crystal	space group	case	functional	E_strained − E_unstrained [meV per atom]	average of the two in-plane principal stresses (tension taken as positive) [GPa]
monoclinic AlBN2	Cm, #8	(100)-plane biaxial strain: +1.6%	GGA-PBEsol	7.675	8.737